{"formula": "CaAu₂Sn₂", "sg": "C2/m", "xc": "r²SCAN", "remark": "metallic, and in good metals electrons carry most of the heat", "bulk over shear modulus": 3.69, "longitudinal sound speed [km/s]": 3.26, "transverse sound speed [km/s]": 1.45, "mean sound speed [km/s]": 1.64, "Debye temperature [K]": 168, "minimum lattice thermal conductivity [W/(m K)]": 0.41}
{"formula": "WMo₂Si₆", "sg": "C222", "xc": "r²SCAN", "bulk over shear modulus": 1.37, "longitudinal sound speed [km/s]": 7.71, "transverse sound speed [km/s]": 4.69, "mean sound speed [km/s]": 5.18, "Debye temperature [K]": 651, "minimum lattice thermal conductivity [W/(m K)]": 1.7}
{"formula": "Ta2V3Fe", "sg": "R-3m", "xc": "r²SCAN", "remark": "metallic, and in good metals electrons carry most of the heat", "bulk over shear modulus": 2.23, "longitudinal sound speed [km/s]": 5.51, "transverse sound speed [km/s]": 2.92, "mean sound speed [km/s]": 3.26, "Debye temperature [K]": 399, "minimum lattice thermal conductivity [W/(m K)]": 1.1}
{"formula": "La₂Mg₁₆Sn", "sg": "R3m", "xc": "r²SCAN", "remark": "metallic, and in good metals electrons carry most of the heat", "bulk over shear modulus": 1.23, "longitudinal sound speed [km/s]": 5.52, "transverse sound speed [km/s]": 3.45, "mean sound speed [km/s]": 3.80, "Debye temperature [K]": 389, "minimum lattice thermal conductivity [W/(m K)]": 0.82}
{"formula": "AgZn₆Al₅", "sg": "C2/m", "xc": "r²SCAN", "remark": "metallic, and in good metals electrons carry most of the heat", "bulk over shear modulus": 2.82, "longitudinal sound speed [km/s]": 4.83, "transverse sound speed [km/s]": 2.37, "mean sound speed [km/s]": 2.66, "Debye temperature [K]": 319, "minimum lattice thermal conductivity [W/(m K)]": 0.86}
{"formula": "LaCoGa6", "sg": "P4/mmm", "xc": "r²SCAN", "remark": "metallic, and in good metals electrons carry most of the heat", "bulk over shear modulus": 2.13, "longitudinal sound speed [km/s]": 4.59, "transverse sound speed [km/s]": 2.46, "mean sound speed [km/s]": 2.75, "Debye temperature [K]": 313, "minimum lattice thermal conductivity [W/(m K)]": 0.77}
{"formula": "SrNiRhAs₂", "sg": "P4/nmm", "xc": "r²SCAN", "remark": "metallic, and in good metals electrons carry most of the heat", "bulk over shear modulus": 2.19, "longitudinal sound speed [km/s]": 4.89, "transverse sound speed [km/s]": 2.60, "mean sound speed [km/s]": 2.91, "Debye temperature [K]": 332, "minimum lattice thermal conductivity [W/(m K)]": 0.83}
{"formula": "Sr₃LaTe₄", "sg": "Cmmm", "xc": "r2SCAN+rVV10", "remark": "metallic, and in good metals electrons carry most of the heat", "bulk over shear modulus": 1.69, "longitudinal sound speed [km/s]": 3.77, "transverse sound speed [km/s]": 2.17, "mean sound speed [km/s]": 2.41, "Debye temperature [K]": 218, "minimum lattice thermal conductivity [W/(m K)]": 0.42}
{"formula": "iron uranate", "sg": "Pca2₁", "xc": "r2SCAN+U", "bulk over shear modulus": 2.39, "longitudinal sound speed [km/s]": 5.10, "transverse sound speed [km/s]": 2.64, "mean sound speed [km/s]": 2.96, "Debye temperature [K]": 377, "minimum lattice thermal conductivity [W/(m K)]": 1.1}
{"formula": "Cr₂Rh₃Pt₃", "sg": "Pmmm", "xc": "r²SCAN", "remark": "metallic, and in good metals electrons carry most of the heat", "bulk over shear modulus": 1.81, "longitudinal sound speed [km/s]": 5.26, "transverse sound speed [km/s]": 2.97, "mean sound speed [km/s]": 3.30, "Debye temperature [K]": 406, "minimum lattice thermal conductivity [W/(m K)]": 1.1}
{"formula": "BaPt2GaSi", "sg": "P4/nmm", "xc": "r²SCAN", "remark": "metallic, and in good metals electrons carry most of the heat", "bulk over shear modulus": 6.14, "longitudinal sound speed [km/s]": 3.47, "transverse sound speed [km/s]": 1.27, "mean sound speed [km/s]": 1.44, "Debye temperature [K]": 157, "minimum lattice thermal conductivity [W/(m K)]": 0.45}
{"formula": "PbCu4(AsO4)3", "sg": "P-1", "xc": "r²SCAN", "bulk over shear modulus": 2.20, "longitudinal sound speed [km/s]": 4.73, "transverse sound speed [km/s]": 2.51, "mean sound speed [km/s]": 2.81, "Debye temperature [K]": 361, "minimum lattice thermal conductivity [W/(m K)]": 1.0}